Within PBEsol, GeSi$_{5}$ [P3m1, No. 156] is found to have an E$_{form}$ of 0.01 eV per atom.

LaScNb$_{2}$O$_{8}$ [I-4, No. 82] was studied in AM05, where its E$_{form}$ equals -3.19 eV per atom.

Mg$_{5}$Zn [P2/m, No. 10] was studied in LAK (remark: doubtful: it includes the strain energy of another functional's geometry), where its E$_{form}$ equals 0.00 eV per atom.

Hf$_{3}$As$_{2}$S$_{3}$ [P-62m, No. 189] was studied in PBEsol, where its E$_{form}$ equals -1.16 eV per atom.